Calculations on Zn substituting for Al in Cu2InAlO4 (P-3m1) (1 in 4) with PBEsol (remark: doubtful: it includes the strain energy of another functional's geometry) yield a substitutional energy of 4.10 eV.